Calculated properties

compound  space group  case  method  remark  result
tetragonal Co2HfSi2  I4/mmm, No. 139  -2% biaxial strain parallel to (110)  PET-OMat-S (machine-learned potential)  -  energy relative to the unstrained cell 13.21 meV/atom; mean in-plane stress, positive in tension -8.176 GPa
rhombohedral AlInN2  R-3m, No. 166  -0.8% biaxial strain parallel to (11-20)  DFT-LDA  -  energy relative to the unstrained cell 2.053 meV/atom; mean in-plane stress, positive in tension -4.064 GPa
Pb5S2Se2Te  R3m  -2% uniaxial strain along [0001]  r2SCAN+rVV10  -  energy relative to the unstrained cell 1.695 meV/atom; uniaxial stress, positive in tension -0.921 GPa
tetragonal aluminum niobate (AlNbO4)  I-4m2, No. 119  +1% biaxial strain parallel to (001)  SCAN  -  energy relative to the unstrained cell 2.366 meV/atom; mean in-plane stress, positive in tension 3.479 GPa
wurtzite cadmium telluride  P63mc, No. 186  +3% biaxial strain parallel to (11-20)  DFT-LDA  -  energy relative to the unstrained cell 12.67 meV/atom; mean in-plane stress, positive in tension 2.080 GPa
Sc2InAlN4  C2/m  -2.4% uniaxial strain along [100]  PET-MAD-S 1.6 (machine-learned potential)  -  energy relative to the unstrained cell 7.853 meV/atom; uniaxial stress, positive in tension -9.601 GPa
cubic triiron silicide (Fe3Si)  Fm-3m, No. 225  ε = -3.6% along [110], all other strain components zero  GGA-PBEsol  doubtful  energy relative to the unstrained cell 19.28 meV/atom
rhombohedral F4HLi5  R-3m, No. 166  +3% biaxial strain parallel to (0001)  r2SCAN+rVV10  -  energy relative to the unstrained cell 7.162 meV/atom; mean in-plane stress, positive in tension 4.580 GPa
Li2GeSe2Te  Imm2  +3% biaxial strain in the (001) plane, other dimensions held  GGA-PBEsol  -  energy relative to the unstrained cell 9.037 meV/atom; mean in-plane stress, positive in tension 1.798 GPa
monoclinic C3GeSi2  Cm, No. 8  ε_biax = +2% in the (001) plane, all other strains zero  GGA-PBEsol  -  energy relative to the unstrained cell 12.87 meV/atom; mean in-plane stress, positive in tension 9.056 GPa
monoclinic IrPSb  P21/c, No. 14  +1.5% biaxial strain parallel to (001)  r2SCAN meta-GGA  -  energy relative to the unstrained cell 9.773 meV/atom; mean in-plane stress, positive in tension 5.415 GPa
tetragonal Cu2GaInS4  I-4, No. 82  uniaxially strained by -1.5% along [110]  DFT-LDA  -  energy relative to the unstrained cell 1.259 meV/atom; uniaxial stress, positive in tension -1.408 GPa
orthorhombic Br4CsCu2Li  I222, No. 23  uniaxially strained by -1% along [100]  MACE-MPA-0+D3(BJ) (machine-learned potential)  -  energy relative to the unstrained cell 0.160 meV/atom; uniaxial stress, positive in tension -0.166 GPa
monoclinic BiGeO5Sb  Cm, No. 8  uniaxially strained by +1.6% along [001]  r2SCAN+SOC  -  energy relative to the unstrained cell 1.326 meV/atom; uniaxial stress, positive in tension 1.781 GPa
tetragonal Mg2N2Zn  I4/mmm, No. 139  uniaxially strained by -1% along [100]  TM  -  energy relative to the unstrained cell 1.052 meV/atom; uniaxial stress, positive in tension -2.647 GPa
CdZn2S3  I-4m2  -1.5% biaxial strain in the (001) plane  r2SCAN meta-GGA  -  energy relative to the unstrained cell 2.649 meV/atom; mean in-plane stress, positive in tension -1.182 GPa
monoclinic CuH2K  C2/m, No. 12  uniaxially strained by +1% along [001]  r2SCAN meta-GGA  -  energy relative to the unstrained cell 0.180 meV/atom; uniaxial stress, positive in tension 0.379 GPa
monoclinic CdHgMg2Te6Zn2  P2, No. 3  -2.4% biaxial strain parallel to (001)  r2SCAN meta-GGA  -  energy relative to the unstrained cell 9.506 meV/atom; mean in-plane stress, positive in tension -2.238 GPa
tetragonal CuIr2Ta  I4/mmm, No. 139  ε_biax = +1.6% in the (001) plane, all other strains zero  PET-MAD-S 1.6 (machine-learned potential)  -  energy relative to the unstrained cell 11.09 meV/atom; mean in-plane stress, positive in tension 7.341 GPa
ZnS  P63mc  +2% biaxial strain in the (0001) plane  SevenNet-0 (machine-learned potential)  -  energy relative to the unstrained cell 6.938 meV/atom; mean in-plane stress, positive in tension 2.673 GPa
trigonal GaInN4Sc2  P3m1, No. 156  uniaxially strained by +1.6% along [0001]  MACE-MPA-0+D3(BJ) (machine-learned potential)  -  energy relative to the unstrained cell 1.145 meV/atom; uniaxial stress, positive in tension 1.659 GPa
rhombohedral AlHKSb  R3m, No. 160  -1% biaxial strain parallel to (0001)  r2SCAN meta-GGA  -  energy relative to the unstrained cell 1.456 meV/atom; mean in-plane stress, positive in tension -0.909 GPa
AlP  P42/mnm  +1.5% biaxial strain in the (100) plane  r2SCAN meta-GGA  -  energy relative to the unstrained cell 4.138 meV/atom; mean in-plane stress, positive in tension 2.105 GPa
LT-GePtTi  -  -3% biaxial strain parallel to (110)  GGA-PBEsol  -  energy relative to the unstrained cell 30.06 meV/atom; mean in-plane stress, positive in tension -9.794 GPa
trigonal BBaBrO3Pb  P3, No. 143  ε_biax = +2.4% in the (0001) plane, all other strains zero  GGA-PBEsol  -  energy relative to the unstrained cell 7.125 meV/atom; mean in-plane stress, positive in tension 2.041 GPa
SnSi3  P-4m2  +3% uniaxial strain along [100]  PET-MAD-S 1.6 (machine-learned potential)  -  energy relative to the unstrained cell 6.578 meV/atom; uniaxial stress, positive in tension 3.091 GPa
In2GaTeSe2  P3m1  +1.6% uniaxial strain along [11-20], other dimensions held  rVV10  -  energy relative to the unstrained cell 1.466 meV/atom; uniaxial stress, positive in tension 0.933 GPa
tetragonal mercury telluride (HgTe)  P42/mnm, No. 136  +1.5% biaxial strain parallel to (001)  GGA-PBEsol  -  energy relative to the unstrained cell 2.600 meV/atom; mean in-plane stress, positive in tension 0.760 GPa
rutile GeO2  P42/mnm  -0.75% biaxial strain in the (110) plane  optB88-vdW  -  energy relative to the unstrained cell 1.975 meV/atom; mean in-plane stress, positive in tension -4.353 GPa
monoclinic Pb4SeSnTe4  C2/m, No. 12  uniaxially strained by -1% along [001]  SG4  -  energy relative to the unstrained cell 0.393 meV/atom; uniaxial stress, positive in tension -0.389 GPa
tetragonal CuMoNiTi3  I4/mmm, No. 139  +2% biaxial strain parallel to (110)  CHGNet 0.3.0 (machine-learned potential)  -  energy relative to the unstrained cell 3.368 meV/atom; mean in-plane stress, positive in tension 1.785 GPa
orthorhombic BaCu2GeSe4  I222, No. 23  -1.5% biaxial strain parallel to (001)  PET-MAD-S 1.6+D3(BJ) (machine-learned potential)  -  energy relative to the unstrained cell 2.699 meV/atom; mean in-plane stress, positive in tension -1.157 GPa